compound, space group, case, functional, remark, result
Sr2TiGeO6, P4/mmm, (101) surface, r2SCAN meta-GGA, -, surface formation energy 1.30 J m-2
CrRe₃N₂, Amm2, compare: mixture, DFT (PBEsol), -, DFT energy gap at the PBEsol level 0.00 eV
Mn3VS4, R-3m, -, r²SCAN+rVV10, -, calculated E_g 0.82 eV
Cd₃SnAsPSe₂, Pmm2, -, "the study of doping limits (r²SCAN, against HSE06's band edges)", -, p-type Fermi-level pinning energy above the valence-band maximum 0.05 eV; n-type doping limit below the CBM -0.63 eV
RaNiO₃, P6₃/mmc, -, r²SCAN+U, -, average volume per atom 14.0 A^3/atom
Ca3Y3ScAl6Sn3O24, R-3c, -, r²SCAN+rVV10, -, calculated E_g 3.88 eV
AuScO₂, P6₃/mmc, -, r2SCAN meta-GGA, -, crystal density 8.24 g/cm³; cohesive energy of the solid 5.71 eV/atom
RbVN2, Cmce, -, r²SCAN+rVV10, -, net magnetic moment μ 0.00 Bohr magnetons per atom
NaLi₂Sr₈Cu₂Si₄Cl₅, R3̄m, -, "r²SCAN+rVV10, with faces that a learned potential relaxed and DFT didn't", -, 5 nm particle formation energy from slabs optimized with a machine learning potential rather than DFT -1.144 eV/atom
Zn₄GaAl₅Se₁₂(1 1 0) surface, P1, another cut of the same face, r2SCAN meta-GGA, may be polar, surface formation energy 0.50 J m-2
Li4MgGa2SnO8, P43, (100) surface, r2SCAN meta-GGA, -, surface formation energy 0.90 J m-2
La₄Cu₂Te₃(1 0 1̄) surface, C2/m, -, DFT (PBEsol), -, surface formation energy 0.66 J m-2
YCu₃Ti₄O₁₂, Im3̄, -, r2SCAN meta-GGA, -, crystal density 5.42 g/cm³; ΔE vs. competing phases 32 meV per atom; cohesive energy of the solid 6.09 eV/atom; density of states at the Fermi level 0.27 per eV per atom
Hf₃Sn₇O₂₀, Cmmm, -, r2SCAN meta-GGA, -, net magnetic moment μ 0.00 Bohr magnetons per atom
PdV2F12, P21, -, r²SCAN+U+rVV10, -, interlayer sliding barrier 0.94 meV/Å²
MgHg2CdGe2Si2P8, P1, -, r2SCAN meta-GGA, -, shear modulus G 40 GPa; Young's modulus E 102 GPa